Simulation summary

At the r2SCAN level, Au₆MgGe (No. 139) shows an interband ε2 (0.5 eV) of 74, an interband ε2 (0.75 eV) of 55, an interband ε2 (1 eV) of 54, an interband ε2 (1.25 eV) of 33, an interband ε2 (1.5 eV) of 22 and an interband ε2 (2 eV) of 15.
According to r2SCAN, Ti₂Zr₂N₃ (No. 12) has an interband ε2 (3 eV) of 12 and an interband ε2 (5 eV) of 5.8.
According to r2SCAN, Bi₂Pd₈Te (No. 12) has an interband ε2 (3 eV) of 12 and an interband ε2 (5 eV) of 6.2.
According to r2SCAN, Ga₂Zn₁₅La₂ (No. 166) has an interband ε2 (3 eV) of 15 and an interband ε2 (5 eV) of 6.0.